First-principles data

formula	space group	method	volume [Å³/atom]
MnPd2Cd	P2/m	DFT-r2SCAN	15.9